DFT results

Compound	System	Functional	Remark	Substitution energy [eV]
stannite-type Cu2HgSnTe4	substitutional B impurity at the Cu site, 1 out of 8	DFT (PBEsol)	-	2.62
A15 PdTi3	Hg_Pd defect, sublattice concentration 1/8	rev-vdW-DF2	doubtful: it includes the strain energy of another functional's geometry	0.92